Computed values

Calculations on Mn₂FeCoP₂ (Pmc2₁) with r²SCAN yield a modulus of elasticity in shear of 99 GPa and a Young's modulus (Y) of 246 GPa.
Calculations on FePt₂Be (I4/mmm) with r²SCAN yield an enthalpy of formation of -0.46 eV/atom.
Calculations on Ba₂Pd(AsO₄)₂ (C2/m) with r2SCAN+rVV10 yield a modulus of elasticity in shear of 21 GPa and a Young's modulus (Y) of 57 GPa.
With HSE, we obtain for Sr₂CaF₆ (I4/mmm) a calculated E_gap of 9.06 eV.
With r2SCAN+rVV10, we obtain for ordered HgTe₀.₇₅Se₀.₂₅(100) surface (Pmn2₁) (remark: perhaps lowered by a distortion) an E_surf of 0.24 J/m².
Calculations on MnGaSi(001) surface (I4/mmm) (spin-restricted) with r²SCAN yield an E_vac − E_F of 3.54 eV.
With GW (G0W0@HSE06), we obtain for PbPr₂Si₂S₈ (Cc) (remark: 4f levels left out) a calculated E_gap of 3.87 eV.
Calculations on Zr6Co16Ge7 (Fm-3m) with r²SCAN yield a bulk modulus of 175 GPa.
With r²SCAN, we obtain for TaCuGa2 (P4/mmm) a Ta d-orbital PDOS at E_F of 0.457 per eV per Ta atom.
With r2SCAN+rVV10, from the elastic constants, we obtain for CuScSe₂ (C2/m) a longitudinal sound velocity v_l (polycrystalline average) of 4.57 km s⁻¹, a polycrystalline transverse sound velocity of 2.54 km s⁻¹ and a Debye temperature (T_D) derived from the elastic tensor of 306 K.
Calculations on FeBeB (Cmcm) with r²SCAN yield a density of 5.24 g/cm^3, an E_hull (compound itself excluded from the hull) of 47 meV per atom, an E_coh per atom of 5.10 eV/atom and a DOS at E_F of 0.26 per eV per atom.
Calculations on Fe₃Ru (P6̄m2) (spin-restricted) with r²SCAN yield a density of 10.19 g/cm^3, an E_coh per atom of 4.48 eV/atom and a DOS at E_F of 1.118 per eV per atom.
With r²SCAN, we obtain for Na₄SnO₃(111̄) surface (Cc) (remark: may be polar) an E_surf of 0.57 J/m².
Calculations on boron oxide-II with diffusion Monte Carlo on cohesion (with LDA's fixed nodes, against r2SCAN) yield a change in cohesive energy on going from DFT to diffusion QMC of -0.02 eV/atom.
Calculations on Hf₄TiN₄ (I4/m) with r2SCAN+DMFT at 600 K, paramagnetic yield a mass enhancement m*/m from DFT+DMFT of 1.09, a coefficient of the T-linear electronic heat capacity per formula unit in DMFT of 12.0 mJ/(mol K²), a DMFT local moment μ_loc (instantaneous) of 1.477 Bohr magnetons, a DMFT persistent local moment of 0.15 Bohr magnetons and a gap in the paramagnetic DMFT spectral function of 0.0 eV.
With r²SCAN, we obtain for HfZr₂Rh₃ (Immm) a magnetic moment per atom of 0.00 μB per atom.
With LDA, we obtain for TiCoPt (Cmcm) (compare: mixture) a LDA equilibrium volume of 12.92 Å³/atom, a LDA-calculated formation enthalpy ΔH_f at 0 K of -0.704 eV/atom and a highest LDA on-site magnetic moment of 0.00 Bohr magnetons.
Calculations on barium orthotitanate (I4/mmm) with r²SCAN yield a density of 5.99 g/cm^3, an E_hull (compound itself excluded from the hull) of 15 meV per atom and an E_coh per atom of 6.15 eV/atom. Experimentally, Ba2TiO4 (P21/c) has a density of 5.3 g/cm³ (pycnometric).
With HSE, we obtain for aluminum arsenite (R3̄) a calculated direct gap E_g^dir of 5.86 eV.
Calculations on SrZn₂N₂ (P3̄m1) with an optimally tuned hybrid (PBE-based) yield a tuned fraction of short-range exact exchange of 15.8 % and a Wannier function spread (tuning orbital) of 2.63 Å².
With r²SCAN, we obtain for the (211) surface of PtIn2 (Fm-3m) an E_surf of 1.09 J/m².
Calculations on PbCu₂Se₂S (Cmc2₁) with r²SCAN yield a volume per atom of 23.4 Å³/atom.
Calculations on RbPO2F2 (Pnma) with r²SCAN yield a magnetic moment per atom of 0.00 μB per atom.
With r²SCAN, we obtain for gallium oxide (Cc) a magnetic moment per atom of 0.00 μB per atom.